At the DFT (r2SCAN) level, CdSb2O6 (space group P-31m, trigonal) shows an oxygen 2p occupation number per atom of 5.1 and a barycentre of the filled part of the O 2p band referenced to the valence band edge Ev of -2.09 eV.
At the r2SCAN+rVV10 level, Ta3SeIBr6 (space group P3m1) shows a tantalum 5d occupation number per atom of 3.9, a barycentre of the filled part of the Ta 5d band referenced to the valence band edge Ev of -2.64 eV, a selenium 4p occupation number per atom of 4.3, a barycentre of the filled part of the Se 4p band referenced to the valence band edge Ev of -3.02 eV, an iodine 5p occupation number per atom of 5.2 and a barycentre of the filled part of the I 5p band referenced to the valence band edge Ev of -3.18 eV.
At the r2SCAN+rVV10 level, Rb3VO2S2 (space group Fmm2, orthorhombic) shows a rubidium 4p occupation number per atom of 6.0, a barycentre of the filled part of the Rb 4p band referenced to the valence band edge Ev of -10.05 eV, a vanadium 3d occupation number per atom of 3.3, a barycentre of the filled part of the V 3d band referenced to the valence band edge Ev of -2.97 eV, an oxygen 2p occupation number per atom of 4.8 and a barycentre of the filled part of the O 2p band referenced to the valence band edge Ev of -2.75 eV.
According to r2SCAN+U, KMgMoF6 (space group Imma, orthorhombic) has a potassium 3p occupation number per atom of 6.0, a barycentre of the filled part of the K 3p band referenced to the valence band edge Ev of -13.09 eV, a molybdenum 4d occupation number per atom of 3.8, a barycentre of the filled part of the Mo 4d band referenced to the valence band edge Ev of -2.70 eV, a fluorine 2p occupation number per atom of 5.7 and a barycentre of the filled part of the F 2p band referenced to the valence band edge Ev of -4.40 eV.
At the DFT (r2SCAN) level, Sr2Au6In (space group P-3m1, trigonal) shows a gold 5d occupation number per atom of 9.8, a barycentre of the filled part of the Au 5d band referenced to the Fermi energy of -4.33 eV, an indium 5s occupation number per atom of 1.5, a barycentre of the filled part of the In 5s band referenced to the Fermi energy of -5.79 eV, an indium 5p occupation number per atom of 2.6 and a barycentre of the filled part of the In 5p band referenced to the Fermi energy of -2.87 eV.
According to DFT (r2SCAN), Ca2Cu3ZnGe4 (space group P-4m2, tetragonal) has a copper 3d occupation number per atom of 9.7, a barycentre of the filled part of the Cu 3d band referenced to the Fermi energy of -3.46 eV, a zinc 3d occupation number per atom of 9.9, a barycentre of the filled part of the Zn 3d band referenced to the Fermi energy of -7.52 eV, a germanium 4s occupation number per atom of 1.6 and a barycentre of the filled part of the Ge 4s band referenced to the Fermi energy of -8.61 eV.
At the DFT (r2SCAN) level, Ti2CTe (space group P63/mmc, hexagonal) shows a titanium 3d occupation number per atom of 2.9, a barycentre of the filled part of the Ti 3d band referenced to the Fermi energy of -2.60 eV, a carbon 2p occupation number per atom of 3.4, a barycentre of the filled part of the C 2p band referenced to the Fermi energy of -3.43 eV, a tellurium 5s occupation number per atom of 1.7 and a barycentre of the filled part of the Te 5s band referenced to the Fermi energy of -12.57 eV.
At the DFT (r2SCAN) level, Ti6CoTe2 (space group P-62m, hexagonal) shows a tellurium 5p occupation number per atom of 4.3 and a barycentre of the filled part of the Te 5p band referenced to the Fermi energy of -5.30 eV.
At the r2SCAN+rVV10 level, K2BiCrSe4 (space group P2/m) shows a potassium 3p occupation number per atom of 6.0, a barycentre of the filled part of the K 3p band referenced to the valence band edge Ev of -14.03 eV, a bismuth 6s occupation number per atom of 2.0, a barycentre of the filled part of the Bi 6s band referenced to the valence band edge Ev of -9.98 eV, a bismuth 6p occupation number per atom of 2.3 and a chromium 3d occupation number per atom of 4.6.
According to r2SCAN+rVV10, CH3N5OZn (space group Pbcm, orthorhombic) has a nitrogen 2p occupation number per atom of 3.6, a barycentre of the filled part of the N 2p band referenced to the valence band edge Ev of -5.06 eV, a hydrogen 1s occupation number per atom of 0.4 and a barycentre of the filled part of the H 1s band referenced to the valence band edge Ev of -7.69 eV.
According to DFT (r2SCAN), Y2ScInS6 (space group R3) has an yttrium 4d occupation number per atom of 1.6, a scandium 3d occupation number per atom of 1.6, an indium 5s occupation number per atom of 0.9, a barycentre of the filled part of the In 5s band referenced to the valence band edge Ev of -6.02 eV, an indium 5p occupation number per atom of 1.5 and a sulfur 3p occupation number per atom of 4.8.
According to DFT (r2SCAN), hexagonal alpha-aluminum sulfide has an aluminum 3p occupation number per atom of 1.6, a sulfur 3p occupation number per atom of 4.7 and a barycentre of the filled part of the S 3p band referenced to the valence band edge Ev of -2.19 eV.
According to r2SCAN+rVV10, BaMgGeS4 (space group P21/m, monoclinic) has a barium 5p occupation number per atom of 6.0, a barycentre of the filled part of the Ba 5p band referenced to the valence band edge Ev of -12.70 eV, a germanium 4s occupation number per atom of 1.2, a barycentre of the filled part of the Ge 4s band referenced to the valence band edge Ev of -10.47 eV, a germanium 4p occupation number per atom of 2.3 and a sulfur 3p occupation number per atom of 5.0.
According to DFT (r2SCAN), SrRh6Ga12 (space group R-3m) has a rhodium 4d occupation number per atom of 8.4, a barycentre of the filled part of the Rh 4d band referenced to the Fermi energy of -2.61 eV, a gallium 4s occupation number per atom of 1.1, a barycentre of the filled part of the Ga 4s band referenced to the Fermi energy of -6.61 eV, a gallium 4p occupation number per atom of 2.0 and a barycentre of the filled part of the Ga 4p band referenced to the Fermi energy of -3.61 eV.
At the DFT (r2SCAN) level, Mg5Pt4In (space group P4/mmm, tetragonal) shows a platinum 5d occupation number per atom of 9.4, a barycentre of the filled part of the Pt 5d band referenced to the Fermi energy of -3.45 eV, an indium 5s occupation number per atom of 1.3, a barycentre of the filled part of the In 5s band referenced to the Fermi energy of -5.54 eV, an indium 5p occupation number per atom of 2.7 and a barycentre of the filled part of the In 5p band referenced to the Fermi energy of -3.08 eV.
According to r2SCAN+rVV10, Ba8Bi5As (space group I-4) has a barium 5p occupation number per atom of 6.0, a barycentre of the filled part of the Ba 5p band referenced to the Fermi energy of -13.31 eV, a bismuth 6s occupation number per atom of 1.8, a barycentre of the filled part of the Bi 6s band referenced to the Fermi energy of -9.41 eV, a bismuth 6p occupation number per atom of 4.7 and a barycentre of the filled part of the Bi 6p band referenced to the Fermi energy of -0.83 eV.
According to r2SCAN+rVV10, Sb2Se (space group C2/m, monoclinic) has an antimony 5s occupation number per atom of 1.8, a barycentre of the filled part of the Sb 5s band referenced to the Fermi energy of -9.23 eV, an antimony 5p occupation number per atom of 3.0, a barycentre of the filled part of the Sb 5p band referenced to the Fermi energy of -3.66 eV, a selenium 4p occupation number per atom of 4.4 and a barycentre of the filled part of the Se 4p band referenced to the Fermi energy of -3.17 eV.
According to DFT (r2SCAN), ZrNbAs (space group Pnma, orthorhombic) has an arsenic 4p occupation number per atom of 3.6 and a barycentre of the filled part of the As 4p band referenced to the Fermi energy of -4.65 eV.
At the DFT (r2SCAN) level, Ca4AgGa3 (space group Pmm2, orthorhombic) shows a silver 4d occupation number per atom of 9.8, a barycentre of the filled part of the Ag 4d band referenced to the Fermi energy of -5.20 eV, a gallium 4s occupation number per atom of 1.5, a barycentre of the filled part of the Ga 4s band referenced to the Fermi energy of -5.96 eV, a gallium 4p occupation number per atom of 2.9 and a barycentre of the filled part of the Ga 4p band referenced to the Fermi energy of -1.61 eV.
At the r2SCAN+U level, Li2Cr2PaO7 (space group Cm, monoclinic) shows a chromium 3d occupation number per atom of 4.0, a barycentre of the filled part of the Cr 3d band referenced to the valence band edge Ev of -3.27 eV, a protactinium 6d occupation number per atom of 1.6, a barycentre of the filled part of the Pa 6d band referenced to the valence band edge Ev of -4.45 eV, a protactinium 5f occupation number per atom of 1.5 and a barycentre of the filled part of the Pa 5f band referenced to the valence band edge Ev of -3.01 eV.
According to DFT (r2SCAN), BaMg2GeSi (space group I4mm) has a silicon 3p occupation number per atom of 4.0 and a barycentre of the filled part of the Si 3p band referenced to the Fermi energy of -2.46 eV.
According to r2SCAN+U, CaLaCrTaO6 (space group Pc, monoclinic) has a tantalum 5d occupation number per atom of 2.4, a barycentre of the filled part of the Ta 5d band referenced to the valence band edge Ev of -6.24 eV, an oxygen 2p occupation number per atom of 5.0 and a barycentre of the filled part of the O 2p band referenced to the valence band edge Ev of -4.82 eV.
According to r2SCAN+U, NpO2(SO4) (space group P21/c) has a neptunium 6d occupation number per atom of 1.6, a barycentre of the filled part of the Np 6d band referenced to the valence band edge Ev of -3.91 eV, a neptunium 5f occupation number per atom of 3.7, a barycentre of the filled part of the Np 5f band referenced to the valence band edge Ev of -1.60 eV, a sulfur 3p occupation number per atom of 1.2 and a barycentre of the filled part of the S 3p band referenced to the valence band edge Ev of -6.19 eV.
According to r2SCAN+rVV10, (C12H14N2)Br2 (space group P-1, triclinic) has a bromine 4p occupation number per atom of 5.8 and a barycentre of the filled part of the Br 4p band referenced to the valence band edge Ev of -0.22 eV.